DFT results

When K6PAs (P-6m2, #187) is calculated with PET-OMat-S (machine-learned potential), the E_f is -0.28 eV atom⁻¹.

We ran DFT-PBEsol on Li3NbS4 (P-43m, #215) and found that its E_f is -1.13 eV atom⁻¹.

When RbBa4Sb3O (I4/mcm, #140) is calculated with DFT-PBE, the E_f is -1.32 eV atom⁻¹.

We ran DFT-PBE on NbBGe2 (R3m, #160) and found that its E_f is 0.14 eV atom⁻¹.

We ran PET-OMat-S (machine-learned potential) on Ge2HfN4 (Pm) and found that its E_f is -0.51 eV atom⁻¹.

When half-Heusler TaFeSb is calculated with DFT (LDA), the E_f is -0.33 eV atom⁻¹.

We ran DFT-PBEsol on HfPt2NiSi4 (Pm, #6) and found that its E_f is -0.58 eV atom⁻¹.

When PbAl2HfO6 (P4/mmm, #123) is calculated with LAK (remark: doubtful: it includes the strain energy of another functional's geometry), the E_f is -2.78 eV atom⁻¹.